tetragonal SnGa₂MgAs₄ (No. 121) / r2SCAN, on the structure from HSEsol / high-frequency dielectric constant calculated with r2SCAN 10.85